Computed values

crystal & space group & method & result \\
\hline
C14 Laves phase ScTc2 & P63/mmc & phonons alone in PBEsol, at 300 K & electron mean free path at room temperature 1.9 nm \\
Rh3Sn2Bi & P-62m & phonons alone in PBEsol, at 300 K & electron mean free path at room temperature 12.7 nm \\
Pd2Cu3 & I4/mmm & phonons alone in r2SCAN, at 300 K & electron mean free path at room temperature 51.5 nm \\
Ca3MgPd2Ag & Cmcm & phonons alone in PBEsol, at 300 K & electron mean free path at room temperature 14.2 nm \\
VMo7 & P4/mmm & phonons alone in r2SCAN, at 300 K & electron mean free path at room temperature 13.6 nm; r2SCAN electron-phonon resistivity at room temperature, SOC-corrected where applicable 6.43 micro-ohm cm \\
NaCaAg4 & F-43m & phonons alone in r2SCAN, at 300 K & electron mean free path at room temperature 15.7 nm \\
LuCo2Si2 & I4/mmm & phonons alone in PBEsol, at 300 K & electron mean free path at room temperature 10.9 nm \\
MgHf2N3 & C2/m & phonons alone in PBEsol, at 300 K & electron mean free path at room temperature 7.0 nm \\
Ti2B2C & R-3m & phonons alone in PBEsol, at 300 K & electron mean free path at room temperature 44.1 nm \\
CaMgAg4 & F-43m & phonons alone in r2SCAN, at 300 K & electron mean free path at room temperature 10.8 nm \\
cubic Zr2C & - & phonons alone in PBEsol, at 300 K & electron mean free path at room temperature 16.3 nm \\
CaAg6 & I4/mmm & phonons alone in PBEsol, at 300 K & electron mean free path at room temperature 21.6 nm \\
Cr9C7N2 & P-6m2 & phonons alone in PBEsol, at 300 K & electron mean free path at room temperature 24.5 nm \\
Cr2SiB2 & Cmmm & phonons alone in PBEsol, at 300 K & electron mean free path at room temperature 12.0 nm \\
Ca2N & R-3m & phonons alone in PBEsol, at 300 K & electron mean free path at room temperature 29.5 nm \\
ScBeSi & P63/mmc & phonons alone in PBEsol, at 300 K & electron mean free path at room temperature 7.5 nm \\
V2CH & P3m1 & phonons alone in PBEsol, at 300 K & electron mean free path at room temperature 9.9 nm \\
TaNbMo2C2N2 & P3m1 & phonons alone in r2SCAN, at 300 K & electron mean free path at room temperature 6.5 nm \\
Y3Se2S & Immm & phonons alone in PBEsol, at 300 K & electron mean free path at room temperature 4.6 nm \\
SmNi2P2 & I4/mmm & phonons alone in r2SCAN, at 300 K & electron mean free path at room temperature 9.6 nm \\
DyCdGa & P-62m & phonons alone in r2SCAN, at 300 K & electron mean free path at room temperature 20.9 nm \\
fluorite-type CuAl2 & - & phonons alone in PBEsol, at 300 K & electron mean free path at room temperature 24.5 nm \\
ScTi2VB8 & Fmmm & phonons alone in PBEsol, at 300 K & electron mean free path at room temperature 28.0 nm \\
Sc5PS4 & I4/m & phonons alone in PBEsol, at 300 K & electron mean free path at room temperature 5.2 nm \\
Ca2Cu9Au & Pmmm & phonons alone in PBEsol, at 300 K & electron mean free path at room temperature 17.1 nm \\
HoNiZnSi2 & I-4m2 & phonons alone in r2SCAN, at 300 K & electron mean free path at room temperature 17.0 nm \\
LiSr4 & I4/mmm & phonons alone in r2SCAN, at 300 K & electron mean free path at room temperature 15.8 nm \\
Ir3Bi2S2 & R-3m & phonons alone in PBEsol, at 300 K & electron mean free path at room temperature 9.6 nm \\
YZr5N4 & C2/m & phonons alone in r2SCAN, at 300 K & electron mean free path at room temperature 4.3 nm; phonon-limited electrical resistivity at room temperature 52.01 micro-ohm cm \\
CrB2 & R-3m & phonons alone in PBEsol, at 300 K & electron mean free path at room temperature 9.6 nm \\
HfNb6Mo5 & P3m1 & phonons alone in PBEsol, at 300 K & electron mean free path at room temperature 6.9 nm \\
Sc2SiBSe & P-6m2 & phonons alone in PBEsol, at 300 K & electron mean free path at room temperature 9.6 nm \\